Computed values

According to Boltzmann equation in r2SCAN+rVV10, cubic Sc₃AsTe₃ [Pm3̄m, No. 221] (temperature: 300) has a mean width of the phonons, as a share of their frequency, at 300 K by the Boltzmann equation in r2SCAN of 1.45 % and a share of the lattice thermal conductivity that is tunnelling between modes at 300 K by the Boltzmann equation in r2SCAN of 3.13 %. At the DFT-r2SCAN level, Hf6NiSn2 [P-62m] shows a formation energy of -0.41 eV/atom. At the DFT-r2SCAN level, Zr4SiC2 [Cmcm] shows a density of 6.11 g/cm³, an energy above competing phases of 58 meV/atom, a cohesive energy of 6.98 eV/atom and a states at Fermi level of 0.44 per eV per atom. According to r2SCAN+rVV10, monoclinic AgHgO₂ [P2₁/c, No. 14] has a volume of 14.7 Å³/atom. According to r2SCAN+rVV10, the (101̄2) surface plane of hexagonal Mg(OH)Cl [P6₃mc, No. 186] (remark: may be polar) has a surface energy of 0.68 J/m2. According to DFT-r2SCAN, orthorhombic MgCd₂O₃ [Cmc2₁, No. 36] has a lattice thermal conductivity in its best direction at 300 K by the Boltzmann equation in r2SCAN of 11.09 W/(m K). According to r2SCAN, for the best-conducting or the mean polarisation, orthorhombic RuNbO₄ [Cmmm, No. 65] (remark: above a zero of ε1 at 1.27 eV that is too damped to count) has an energy of the lowest plasmon for the best-conducting or the mean polarisation of 8.59 eV. According to DFT-r2SCAN, the (111) surface plane of cubic Ca₄Rh₃ [I4̄3d, No. 220] (remark: perhaps lowered by a distortion) has a surface energy of 0.27 J/m2. According to DFT-r2SCAN, alpha-SrSiO₃ [C2/c, No. 15] has a density of 3.65 g/cm³, an energy above competing phases of -57 meV/atom and a cohesive energy of 6.27 eV/atom. In experiments on it, the density is 3.65 g/cm³ (monoclinic). At the r2SCAN+rVV10, for the best-conducting or the mean polarisation level, rhombohedral HgGe₂Sb₂ [R3̄m, No. 166] (remark: above a zero of ε1 at 1.34 eV that is too damped to count) shows an energy of the lowest plasmon for the best-conducting or the mean polarisation of 14.30 eV. According to r2SCAN+rVV10, tetragonal Ba₇Bi₃O₂ [I4/mmm, No. 139] has a calculated band gap of 0.00 eV. According to phonons alone in PBEsol, with the spins held in order, at 300 K, Mn3Co4Ge [R-3m] has a phonon-limited resistivity at 300 K of 35.50 μΩ cm and a phonon-limited mean free path of electrons at 300 K of 7.0 nm. According to DFT-r2SCAN, rhombohedral V₈Ru [R3̄, No. 148] has a shear modulus of 51 GPa and a Young's modulus of 142 GPa. According to r2SCAN+rVV10, hexagonal Er₃Pd₂CuIn₃ [P6̄2m, No. 189] (remark: 4f moments left out) has a magnetic moment of 0.00 μB/atom. At the Boltzmann equation in r2SCAN level, scheelite SrWO₄ [I4₁/a, No. 88] shows a share of the lattice thermal conductivity that is tunnelling between modes at 300 K by the Boltzmann equation in r2SCAN of 8.04 %, a ratio of the best direction's lattice thermal conductivity to the worst's at 300 K by the Boltzmann equation in r2SCAN of 1.05, a lattice thermal conductivity in its worst direction at 300 K by the Boltzmann equation in r2SCAN of 3.02 W/(m K), a mean width of the phonons, as a share of their frequency, at 300 K by the Boltzmann equation in r2SCAN of 2.24 %, a mean lattice thermal conductivity at 300 K by the Boltzmann equation in r2SCAN of 3.12 W/(m K) and a mean lattice thermal conductivity in r2SCAN at 300 K in grains of 20 nm of 1.69 W/(m K). In the lab, it shows a thermal conductivity of 3 W/(m K) (single crystal, 298 K). At the G₀W₀@r2SCAN level, tetragonal Mg₅Te₄S [I4̄m2, No. 119] (gap: G0W0, wavelength: 589, thickness: 500) shows a calculated band gap by G0W0 to which the spectrum is moved of 3.96 eV.